{"compound": "orthorhombic Sc3Ga3Al", "space_group": "Cmcm, No. 63", "method": "r2SCAN", "resistivity ρ at 300 K [micro-ohm cm]": 53.6}
{"compound": "tetragonal WB", "method": "r2SCAN", "resistivity ρ at 300 K [micro-ohm cm]": 14.9, "measured": "WB (β, orthorhombic Bf CrB-type, Cmcm): resistivity = 25 μΩ cm"}
{"compound": "monoclinic BiSc6Se5", "space_group": "C2/m, No. 12", "method": "r2SCAN", "resistivity ρ at 300 K [micro-ohm cm]": 76.2}
{"compound": "tetragonal Sc4GaS3", "space_group": "I4/mmm, No. 139", "method": "r2SCAN", "resistivity ρ at 300 K [micro-ohm cm]": 23.8}
{"compound": "tetragonal La5AlTe4", "space_group": "I4/m, No. 87", "method": "r2SCAN", "resistivity ρ at 300 K [micro-ohm cm]": 39.7}
{"compound": "hexagonal HfVB4", "space_group": "P6/mmm, No. 191", "method": "r2SCAN", "resistivity ρ at 300 K [micro-ohm cm]": 8.9}
{"compound": "tetragonal Zr2Si", "space_group": "I4/mcm, No. 140", "method": "PBEsol", "resistivity ρ at 300 K [micro-ohm cm]": 19.5, "measured": "resistivity = 49.4 μΩ cm (tetragonal)"}
{"compound": "NdTh", "space_group": "R-3m", "method": "r2SCAN", "resistivity ρ at 300 K [micro-ohm cm]": 52.9}